Calculations on the Mo Σ17(530) GB + 2 Mo vacancies (roomy site and tight site) with DFT (r2SCAN) yield a segregation energy per defect of -2.09 eV, a boundary energy of 3.108 J/m² and an excess volume of 0.287 Å. Calculations on an oxygen adlayer on a Hf(0001) slab strained by +2% with the mean of r²SCAN and BEEF-vdW yield a O adsorption energy at 1/4 ML of -6.29 eV, a O adsorption energy from 1/4 to 1/2 ML of -6.12 eV, a O adsorption energy from 1/2 to 1 ML of -5.40 eV, a change in work function at 1/4 ML of -0.30 eV, a upright O vibration at 1/4 ML of 424 cm⁻¹ and an energy of swapping the top two layers under oxygen of 0.00 eV/atom. With r²SCAN (CP2K, relaxed, force limit: 0.02), we obtain for Sb diffusing via O-Si⁴⁺-O in a-SiO<sub>2</sub> (model C, site 60, Si-O-Si bond angles of 131° and 129°) a migration barrier of 1.95 eV. Calculations on O adsorbed on monolayer Re on Mo/W(110) with the mean of r²SCAN and BEEF-vdW yield a O adsorption energy at 1/4 ML of -3.46 eV and an energy of swapping the top two layers under oxygen of -0.29 eV/atom. With DFT (r2SCAN), we obtain for a Σ3(111) grain boundary in Mo with S for its tight atom a segregation energy per defect of -2.64 eV, a boundary energy of -0.39 J/m², an excess volume of 0.950 Å and a specific resistance of 1.262 fΩ m². Calculations on the Ir Σ19(331) GB with F substituting for Ir at the open site with LDA (CP2K, on a learned potential's structure) yield a specific resistance of 1.070 fΩ m². Calculations on the Li atom migrating along Si(0)–Si(II)–O in Si(001)–SiO<sub>2</sub> interface model A (entry 10, 2.37 Å Si–Si bond, 138° Si–O–Si angle) strained by +6.0% with r²SCAN (VASP, relaxed, arrangements: 3) yield an energy change in the hop of -0.580 eV. Calculations on adsorbed oxygen on a single-layer Rh skin on Ru(0001) (slab strained by +4%) with r²SCAN (our DFT code, free layers: 2, k points: 12, layers: 4) yield a O adsorption energy at 1/4 ML of -2.12 eV and a change in work function at 1/4 ML of 0.36 eV. Calculations on a-Ni<sub>0.50</sub>Si<sub>0.50</sub>/Si (contact sample 4, dopant: Ga_Si, plane 3, site 3, NN: 4 Si) with HSE06 (VASP, unrelaxed, k points: 4) yield a segregation energy from the bulk of -0.33 eV and a shift of the electron barrier of 0.423 eV. Calculations on Se for Si in plane 1 (site 1, with 4 Si as neighbours) at a contact of amorphous Ni0.50Si0.50 on Si, sample 3 with HSE06+SOC yield a segregation energy from the bulk of -1.75 eV and a shift of the electron barrier of -0.748 eV. With DFT (r2SCAN), we obtain for the As dopant occupying the Ge position at site 3, next to 5 Ti and 2 Ge, within amorphous Ti<sub>0.50</sub>(Si,Ge)0.50 in contact with Si<sub>0.5</sub>Ge<sub>0.5</sub> (sample 3) a volume added by the dopant of 4.28 Å³, an energy left once the dopant is taken out of -0.00051 eV and a volume change left once the dopant is taken out, in size of 1.8 Å³. Calculations on an oxygen adlayer on a W(110) slab strained by +1% with r²SCAN (VASP, free layers: 2, k points: 12, layers: 4) yield a O adsorption energy at 1/4 ML of -4.34 eV, a O adsorption energy from 1/4 to 1/2 ML of -4.29 eV and a O adsorption energy from 1/2 to 1 ML of -3.75 eV. Calculations on the tin dopant occupying germanium site 3 in atomic plane 1, surrounded by 1 Ni, 1 Ge and 2 Si atoms, in sample 2 of the interface between Si<sub>0.5</sub>Ge<sub>0.5</sub> and amorphous Ni<sub>0.50</sub>(Si,Ge)0.50 with HSE06+SOC yield a segregation energy from the bulk of -0.17 eV and a shift of the electron barrier of -0.04 eV. Calculations on the O-doped Cu Σ9(114) grain boundary (small-volume substitutional site) with r²SCAN (our DFT code, on a learned potential's structure) yield a specific resistance of 0.51 fΩ m². With r²SCAN (VASP, four layers), we obtain for an oxygen adlayer on an Al(111) slab strained by +2% a O adsorption energy at 1/4 ML of -4.65 eV and a change in work function at 1/4 ML of -0.17 eV. With the mean of r²SCAN and BEEF-vdW, we obtain for O adsorbed on monolayer Rh on Os/Ru(0001) a O adsorption energy at 1/4 ML of -1.83 eV, a O adsorption energy from 1/4 to 1/2 ML of -1.17 eV, a O adsorption energy from 1/2 to 1 ML of -0.37 eV, a change in work function at 1/4 ML of 0.87 eV, a upright O vibration at 1/4 ML of 477 cm⁻¹ and an energy of swapping the top two layers under oxygen of 0.082 eV/atom.